First-principles data

According to transition-state theory on r2SCAN+rVV10, tetrakis(dimethylamido)hafnium adsorbed on a full inhibitor layer of dichlorodimethylsilane (bound by SiMe2Cl2 + H* → SiC2H6Cl* + HCl; 2.8 per nm²) on a-SiO₂ slab with 4.1 surface OH per nm² (1.45 nm² cell) (remark: not checked against measurements; one patch of a glass that a learned potential made; the slab has a lower form; with estimated vibrations) has a log10(k_des/s⁻¹) for molecular desorption at 150 °C of 12.4. According to transition-state theory on r2SCAN+rVV10, tricarbonyl(1,3-cyclohexadiene)ruthenium adsorbed on a full inhibitor layer of bis(dimethylamino)dimethylsilane (bound by SiMe2(NMe2)2 → SiC6H17N2* + ½ H2; 1.9 per nm²) on bare Ru(0001) (1.57 nm² cell) (remark: not checked against measurements; it binds more strongly between the inhibitors; with estimated vibrations) has a log10(k_des/s⁻¹) for molecular desorption at 150 °C of 12.3.